Simulation summary

- a-InGaZnO (In:Ga:Zn = 4:1:1), O atom (bonded to 1 In, 1 Ga and 1 Zn; to 2 In, 1 Ga and 1 Zn without the defect; 3.11 Å from the defect) at an O vacancy holding one H (charge +1; as H on metal; the missing O was bonded to 2 In, 1 Ga and 1 Zn; nearest metals In at 2.1 Å, Ga at 2.1 Å, In at 2.2 Å, Zn at 2.4 Å and Zn at 3.4 Å): r2SCAN meta-GGA (remark: such values missed their lab check; a learned potential made the glass) C_Q(¹⁷O) 3.51 MHz, asymmetry parameter η of the electric field gradient tensor 0.58
- pristine Mo(110), C atom (bonded to 3 H and Si, and to Mo of the surface; one of 2 alike) of intact adsorbed SiMe3(NHSiMe3), adsorbed at a surface density of 0.89 × 10¹⁴ per cm²: RPBE ΔSCF on r²SCAN+rVV10 geometries (remark: its lab check passed, but had no case like this) C 1s binding energy (referenced to the Fermi level, calibrated to one measured line) 284.09 eV
- 4H-silicon carbide in #186, interstitial Ta atom (Ta_i), total spin moment of 0 μB in the +3 charge state and 1 μB in the +2 charge state: HSE06 hybrid DFT (remark: such values missed their lab check) structural relaxation energy of the q = +3 state from the atomic positions of the q = +2 state 0.42 eV, dimensionless Huang–Rhys coupling constant S for the defect relaxing in charge state +3 from its charge +2 geometry 12, energy of the effective phonon mode at charge +3, 1D configuration coordinate for the +3/+2 transition 29 meV, structural relaxation energy of the q = +2 state from the atomic positions of the q = +3 state 0.45 eV, dimensionless Huang–Rhys coupling constant S for the defect relaxing in charge state +2 from its charge +3 geometry 13, energy of the effective phonon mode at charge +2, 1D configuration coordinate for the +3/+2 transition 29 meV
- gaseous AlH2Et, name: ethyldihydridoaluminium: binary-encounter-Bethe (BEB) theory on Hartree-Fock orbitals with an ωB97M-V threshold (remark: not checked against measurements) total electron-impact ionization cross section at 10 eV 0.0209 Å², total electron-impact ionization cross section at 12 eV 0.415 Å², total electron-impact ionization cross section at 15 eV 1.53 Å², total electron-impact ionization cross section at 20 eV 3.98 Å², total electron-impact ionization cross section at 30 eV 7.18 Å², total electron-impact ionization cross section at 50 eV 9.42 Å²
- clean C54-TiSi2(001), tricarbonyl(trimethylenemethane)ruthenium adsorbed on a full inhibitor layer of butanal (bound by butanal → C4H7O* + H*; 3.8 per nm²), less one molecule per cell,, at a gas pressure of 10 Pa, in a 1.57 nm² simulation cell: transition-state theory on rev-vdW-DF2//r²SCAN+rVV10 (remark: not checked against measurements; the inhibitors move aside, over an unknown barrier; the slab has a lower form; with estimated vibrations) log10 of the equilibrium fractional coverage by the intact molecule at 250 °C, ignoring reactions -7.7
- amorphous SiO2 with 4.1 OH/nm², bis(cyclopentadienyl)ruthenium adsorbed on a full inhibitor layer of (dimethylamino)trimethylsilane (bound by SiMe3(NMe2) + H* → SiC3H9* + C2H7N; 2.8 per nm²), less one molecule per cell,, at a gas pressure of 10 Pa, in a 1.45 nm² simulation cell: transition-state theory on r²SCAN+rVV10 (remark: not checked against measurements; one patch of a glass that a learned potential made; the slab has a lower form; with estimated vibrations) log10 of the equilibrium fractional coverage by the intact molecule at 250 °C, ignoring reactions -6.5
- wurtzite zinc oxide, interstitial H atom (H_i), charge state +1, free-carrier scattering neglected, defect concentration 1 × 10²⁰ cm⁻³, directionally averaged: HSE06 (partly with r²SCAN force constants) + T-matrix and Boltzmann transport (remark: the same calculation in r2SCAN missed its lab check on dopants that give free carriers; the defect's scattering is probably a little low; rough, as an atom is too loosely held to be harmonic) lattice thermal conductivity κ_L at 300 K with the defect modeled as a massless force-constant perturbation 31.6 W/m·K
- reaction CoCp(CO)2(g) + 2 SiH2I2(g) → CoSi2(s) + 5/2 C2H2(g) + 2 CO(g) + 4 HI(g): ωB97M(2) with measured sublimation enthalpies and rev-vdW-DF2's formation energy of the solid (remark: the same calculation in ωB97M-V missed its lab check) ΔH_rxn(298 K) 8.47 eV
- the gas-phase dissociation CF3C≡CF → CF3 + C2F, parent molecule: tetrafluoropropyne: PBE0-D3(BJ)//ωB97X-D3(BJ) (remark: not checked against measurements) dissociation energy at 0 K 5.28 eV
- HfF4(100), reaction Hf* + 4 F* + CF3COOH(g) → Hf vacancy + HfF3(CF3COO)(g) + HF(g) at a top Hf atom (originally bonded to 6 F), 1.52 nm² cell: ωB97M-V//r²SCAN+rVV10 (remark: r2SCAN+rVV10 missed its lab check on which materials etch) overall ΔE per removed atom 3.91 eV
- bare α-Al2O3(0001), surface O atom (bonded to 3 Al, and to Hf of the adsorbate; 0.2 Å below the adsorbate-free surface's top heavy atom; one of 2 alike) beside the adsorbed product of the step HfCl3* → HfCl2* + Cl* (earlier: HfCl4 dissociates at its bond to Cl), coverage 0.73 per nm²: r²SCAN ΔSCF on r²SCAN+rVV10 geometries (remark: its lab check passed, but had no case like this; the product may have lower forms) O 1s BE (vs. E_vac of the adsorbate-free surface, one-point calibration to experiment) 536.31 eV, O 1s binding energy shift relative to the substrate peak 0.97 eV, initial-state contribution to the substrate-referenced oxygen 1s binding-energy shift 0.95 eV, final-state (screening) contribution to the O 1s binding energy shift from the substrate line 0.02 eV
- gas-phase reaction HfCl4 + B(OH)(OSiH3)2 → Hf(OB(OSiH3)2)Cl3 + HCl, second reactant: a molecular model of boron's hydroxyl; surface modeled: silica: r²SCAN-D4//ωB97X-D3(BJ) (remark: not checked against measurements; the saddle lies below the separated products; another of the model's groups binds in the highest saddle, which may lie too low) ΔH‡ (298 K, singlet path, vs. separated reactants) -5.6 kJ mol⁻¹
- a-InGaZnO (In:Ga:Zn = 1:3:2), O atom (neighbours Ga at 1.92 Å (which has 4 O), In at 2.17 Å (5 O), In at 2.22 Å (6 O), In at 2.47 Å (6 O)), undefected host, quenched structure no. 1: r2SCAN meta-GGA (remark: not checked against measurements; a learned potential made the glass) ΔE_B(O 1s, initial state) with respect to the pristine-film O average 0.20 eV
- pair of neutral Rb and Hf atoms in vacuum, different orbitals for different spins, lowest state found: scalar-relativistic PBE0 (remark: unlike r2SCAN's) number of unpaired electrons (n_α − n_β) at r = 0.5 Å 1
- pristine p(2×2)-reconstructed Si(100) with buckled dimers, surface Si atom (bonded to H and 3 Si; 0.3 Å below the adsorbate-free surface's top heavy atom) beside reacted HI (split into I (on Si) and H (on Si)), adsorbed at a surface density of 0.85 × 10¹⁴ per cm²: r²SCAN on r²SCAN+rVV10 geometries (remark: other products may be lower) initial-state Bader charge of Si (no core hole) 0.77 e, Bader charge of Si with the core hole (hole charge included) -0.68 e
- bare (10-10) β-Si3N4, surface N atom (bonded to H and 2 Si; 0.1 Å below the adsorbate-free surface's top heavy atom) beside reacted HF (split into F (on Si) and H (on N)), adsorbed at a surface density of 0.76 × 10¹⁴ per cm²: PBEsol ΔSCF on r²SCAN+rVV10 geometries (remark: its lab check passed, but had no case like this; other products may be lower) N 1s BE (vs. E_vac of the adsorbate-free surface, one-point calibration to experiment) 403.50 eV, N 1s binding energy shift relative to the substrate peak -0.16 eV
- HCl-mediated Ge–Si bond scission in the SiGe model cluster GeH2(SiH3)-SiH3 in water, 3 extra explicit H2O, [preassociated etchant] = 1 M, direct route, no adduct: ωB97M-V/C-PCM//B3LYP-D4 (remark: this method missed its lab check; ωB97M-V's barriers for Ge and SiGe are far above those from measured etch rates) largest free energy barrier at 25 °C measured from the reactants or any preceding minimum 162.2 kJ mol⁻¹, log10(k_Eyring/s⁻¹) per bond at 25 °C with 1 mol/L pre-associated etchant -15.6
- amorphous In2O3, O atom (bonded to 4 In at 2.08 to 2.27 Å), defect-free, quenched sample 3: r²SCAN with semicore states (remark: such values missed their lab check; a learned potential made the glass) C_Q(¹⁷O) -2.14 MHz
- subsurface interstitial B under the Al/Sc-terminated Al3Sc(111) surface, 1.1 B atoms/nm², most stable site up to 2.15 Å deep: rev-vdW-DF2 (remark: a host atom moved far off its site) maximum host-atom displacement 1.29 Å, host strain energy E_strain 1.11 eV
- gas-phase reaction Ir(allyl)(CO)2 → Ir(CO)2 + allyl: PBE0-D3(BJ) shortest Ir-C bond length to the leaving ligand in the reactant 2.176 Å, max. Ir-C bond length, leaving ligand in reactant 2.191 Å, Wiberg-Mayer bond order to the leaving group (total) 1.04, sum of Bader atomic charges over the leaving ligand in the reactant -0.17 e, D_e (frozen fragment geometries) 457 kJ mol⁻¹
- Ga and Lu co-doped wurtzite AlN (16.7% and 16.7% of cation sites, respectively), 0 GPa, Al32Ga8Lu8N48 quasirandom supercell, single configuration: DFT-LDA ε_11^S (static, ⊥ c) 9.23, c-axis static dielectric constant, strain-clamped 11.12
- gas-phase bond fission of CCl2Br yielding CCl2 + Br: CCSD(T)//ωB97X-D3(BJ) (remark: not checked against measurements) dissociation energy at 0 K 2.12 eV
- free-standing h-BN monolayer with one B vacancy and one Mo adatom, at 4% biaxial tensile strain: r²SCAN+rVV10 (remark: this method missed its lab check) E_ads at the most favorable site, referenced to the isolated atom, positive for binding 9.47 eV, transition-state energy relative to the isolated atom, for passage through the sheet -8.38 eV, E_f at the lowest-energy site (μ_Mo = bulk Mo) -3.48 eV, ΔE_TS for passing through the sheet (ref. bulk Mo) -2.39 eV, energy at the most stable site relative to an adatom on the pristine sheet -9.20 eV, ΔE_TS for passing through the sheet (ref. adatom on pristine sheet) -8.11 eV
- reaction Ru(CH2CHCHCH2)(PhEt)* → Ru(CH2CHCHCH2)* + PhEt* on Ru(10-15), PhEt: ethylbenzene: r²SCAN+rVV10//rev-vdW-DF2 (remark: this method puts whole depositions too far uphill) reaction energy with each species adsorbed separately -1.80 eV